{"compound": "β-Si3N4(0001) surface with 6.0 NH2 groups and 6.0 NH groups per nm²", "system": "etch step (*N)2SiF2 + HCOOH(g) → (*N)SiF2(OCHO) + *NH (HCOOH breaking the Si-N back bond; once the site has reacted with 1 HF; the site also has a dative bond to *NH2), 1.50 nm² cell", "method": "r2SCAN+rVV10", "remark": "other bonds change too; charges from the smooth valence density", "Bader charge summed over all atoms from the incoming gas in the adsorbed-product configuration [e]": -0.38}
{"compound": "bare monoclinic ZrO2(001) slab", "system": "etch step HCl(g) → Cl (on 2 Zr) + H (on 1 O) (HCl splitting its H-Cl bond, starting over Zr and O), 1.07 nm² cell", "method": "r2SCAN+rVV10", "remark": "the surface is metastable, as it has a lower form; charges from the smooth valence density", "Bader charge summed over all atoms from the incoming gas in the adsorbed-product configuration [e]": -0.05}
{"compound": "amorphous InGaZnO4 with no adsorbates or capping groups", "system": "etch step Cl2(g) → Cl (on 1 O) + Cl (on 1 Zn) (Cl2 breaking its Cl-Cl bond), 1.16 nm² cell", "method": "r2SCAN+rVV10", "remark": "one patch of a glass that a learned potential made; charges from the smooth valence density", "Bader charge summed over all atoms from the incoming gas in the adsorbed-product configuration [e]": -0.36}
{"compound": "adsorbate-free wurtzite-type ZnO(10-10)", "system": "etch step CF4(g) → CF3 (on 1 O) + F (on 2 Zn) (CF4 breaking its C-F bond), 1.34 nm² cell", "method": "r2SCAN+rVV10", "remark": "charges from the smooth valence density", "q_Bader(TS) summed over the atoms from the gas [e]": -0.26, "Bader charge summed over all atoms from the incoming gas in the adsorbed-product configuration [e]": -0.24}